crystal  space group  case  theory  remark  result  experimental value
Si-Si bond scission (Si cluster model: SiH2(SiH3)-SiH3, etchant: HF + H3O⁺, solvent: water)  -  with 3 extra waters treated explicitly, 1 mol L⁻¹ preassembled etchant, direct pathway involving no adduct  DLPNO-CCSD(T)/CBS//B3LYP-D4 plus ωB97M-V/SMD solvation  this method missed its lab check  Gibbs free energy of activation ΔG‡ at 25 °C for the greatest climb from the reactants or any previously reached minimum 150.9 kJ/mol; log₁₀(k_TST/s⁻¹) per bond (25 °C, [preassociated etchant] = 1 M) -13.6  -
hexagonal GaN  -  indium incorporated on the gallium sublattice  r2SCAN with HSE06 band edges  -  only stable charge state 0.00 e  -
AuHf2  I4/mmm  -  PBEsol  -  unit-cell parameter a 3.210 Å; cell parameter along the c axis 11.551 Å  a = 3.231, c = 11.606 Å (C11b)
ZrO2 with the monoclinic P21/c structure and 12.5% cationic substitution by Ti  -  Zr28Ti4O64 SQS supercell, one configuration, matched to the polar phase's (111) plane at +2% biaxial strain, own lowest-energy orientation  r2SCAN+rVV10  not checked against measurements  smallest pseudocubic lattice constant 4.936 Å; intermediate pseudocubic lattice constant 5.115 Å; longest edge of the pseudocubic cell 5.300 Å  -
4H-SiC  P63mc  P on Si's site, 4H polytype, quasi-cubic (k) Si site, charge +1, no free-carrier scattering, averaged over directions  PBEsol (partly with r2SCAN force constants) + T-matrix and Boltzmann transport  the same calculation in r2SCAN missed its lab check on dopants that give free carriers; the defect's scattering is probably a little low  lattice contribution to the thermal conductivity at room temperature with 1 × 10¹⁷ defects per cm³ 425 W m⁻¹ K⁻¹; lattice component of the thermal conductivity at room temperature with 1 × 10¹⁸ defects per cm³ 425 W m⁻¹ K⁻¹; κ_lat(300 K) at a defect concentration of 1×10¹⁹ cm⁻³ 424 W m⁻¹ K⁻¹; κph (T = 300 K, N_def = 1 × 10²⁰ cm⁻³) 408 W m⁻¹ K⁻¹; lattice thermal conductivity κL (300 K, 1e21 defects/cm³) 325 W m⁻¹ K⁻¹  -
SiICH3 adsorbed on Si/Ti-terminated Ti5Si3(0001)  -  -  r2SCAN+rVV10//rev-vdW-DF2  the same calculation in rev-vdW-DF2 missed its lab check; run without spin, with rev-vdW-DF2's change with spin added; the program warned about an electronic state  ΔEf [CH4(g)/SiH4(g)/HI(g)/H2(g) reference] -2.49 eV  -
elementary step SiCl2CH3* → CH3* + SiCl2* on NiSi(111) with mixed Ni/Si termination  -  -  RPBE//rev-vdW-DF2  -  ETS − EIS, with the adsorbed reactant as initial state 1.09 eV  -
gas-phase reaction NbCl4(NCO) → NbCl4 + NCO  -  -  PBE0-D3(BJ)  not checked against measurements  reaction enthalpy for bond cleavage at 298 K 306.6 kJ/mol; ΔrS(298 K, 1 bar) 177 J/(mol K)  -
SiH2 adsorbed on α-cristobalite SiO2(101) with 4.9 single silanols per nm²  -  coverage 0.61 per nm², intact  HSE06-D3//r2SCAN+rVV10  the same calculation in r2SCAN+rVV10 missed its lab check; at best metastable, as a reacted form is lower in r2SCAN+rVV10  E_slab+ads − E_slab − E_ads,free -1.31 eV  -
amorphous Ga-Zn-O with Ga:Zn = 5:1  -  O atom (bonded to 3 Ga; 2.51 Å from the defect) at an O vacancy (charge 0; the missing O was bonded to 2 Ga and 1 Zn; nearest metals Ga at 1.6 Å, Ga at 1.8 Å, Zn at 2.5 Å, Ga at 3.0 Å and Ga at 3.3 Å)  LAK on r2SCAN geometries  such values missed their lab check; a learned potential made the glass  ¹⁷O C_Q 3.86 MHz  -
amorphous In-Ga-Zn oxide (In:Ga:Zn = 2:1:1)  -  O atom (bonded to 2 In and 1 Ga at 1.85 to 2.19 Å), defect-free, quenched sample 7  r2SCAN with semicore states  such values missed their lab check; a learned potential made the glass  ¹⁷O C_Q 5.20 MHz  -
Co at the Cu(111)/N-terminated wurtzite AlN(000-1) coincidence interface  -  areal solute density 1/0.72 nm⁻², commensurate 13:9 surface cells, θ = 13.9°, ε(AlN) = -2.2%, -2.2%  PBEsol  the same calculation in r2SCAN missed its lab check; an idealized interface, with no sites tried inside the AlN; the fracture surfaces are metastable; the conductor would break within itself first; includes a transfer of charge that parted faces wouldn't have  ΔW_sep per solute atom (Rice-Wang), solute on the AlN fracture surface, negative for embrittlement -2.13 eV  -